Simulation summary

When cubic TiCaO3 [Pm-3m, No. 221] is calculated with r2SCANh, the calculated band gap is 3.18 eV. In the lab, TiCaO3 (Pnma) shows a band gap of 3.4 eV.

When MgAlVO4 [Imma] is calculated with DFT-HSE06, the calculated band gap is 2.80 eV.

We ran DFT-HSE06 on tetragonal WAlBaNaO6 [P4/nmm, No. 129] and found that its calculated band gap is 4.05 eV.

When rhombohedral Mg5B2 [R-3m, No. 166] is calculated with DFT-r2SCAN, the calculated band gap is 0.00 eV.

When SbI3F6 [C2] is calculated with G0W0 with spin-orbit coupling, the calculated band gap is 3.46 eV.

We ran DFT-r2SCAN on cubic RhFe2Ta [Fm-3m, No. 225] and found that its calculated band gap is 0.00 eV.

When monoclinic IrIn2O5 [C2/c, No. 15] is calculated with DFT-r2SCAN, the calculated band gap is 0.00 eV.

We ran DFT-r2SCAN on rhombohedral AuRh5C4 [R-3m, No. 166] and found that its calculated band gap is 0.00 eV.

When orthorhombic RuAgLaO4 [Pmc21, No. 26] (no spin) is calculated with DFT-r2SCAN, the calculated band gap is 0.00 eV.

When monoclinic Na3Si3N5 [Cm, No. 8] is calculated with GW (G₀W₀@r2SCAN), the calculated band gap is 4.56 eV.

When La3Co2TlSn6 [Cmmm] is calculated with DFT-r2SCAN, the calculated band gap is 0.00 eV.

We ran DFT-r2SCAN on orthorhombic Nd2Se3 [Pnma, No. 62] (no spin) (remark: 4f levels left out) and found that its calculated band gap is 0.80 eV. Experimentally, Nd2Se3 (I-43d) has a band gap of 1.6 eV.

When orthorhombic Al2CsI7 [Pnma, No. 62] is calculated with DFT-HSE06, the calculated band gap is 3.83 eV.

We ran DFT-r2SCAN on cubic Ir24Ho8B5 [Pm-3m, No. 221] (remark: 4f levels left out) and found that its calculated band gap is 0.00 eV.

We ran DFT-r2SCAN on PtSi2O6 [P-3] and found that its calculated band gap is 2.06 eV.

We ran DFT-HSE06 on trigonal AlMnSiPS3 [P3m1, No. 156] and found that its calculated band gap is 1.97 eV.

When trigonal AgGeF3 [P3, No. 143] is calculated with r2SCAN+rVV10, the calculated band gap is 0.00 eV.

We ran DFT-r2SCAN on orthorhombic CoZn2CaTe4 [Pmn21, No. 31] and found that its calculated band gap is 1.28 eV.

When rhombohedral RhY6O12 [R-3, No. 148] is calculated with DFT-HSE06, the calculated band gap is 1.41 eV.

When MgScAlSe4 [Imma] is calculated with DFT-HSE06, the calculated band gap is 1.41 eV.

We ran DFT-r2SCAN on Hf6V2Ge [P-3m1] and found that its calculated band gap is 0.00 eV.

When hexagonal Be3Ba2Cs3F13 [P63/m, No. 176] is calculated with DFT-r2SCAN, the calculated band gap is 6.52 eV.

We ran DFT-HSE06 on monoclinic Y3Gd2CaKO5Br2Cl4 [Cm, No. 8] and found that its calculated band gap is 0.88 eV.

When monoclinic NbLaRa2O6 [C2/m, No. 12] (no spin) is calculated with DFT-HSE06, the calculated band gap is 4.51 eV.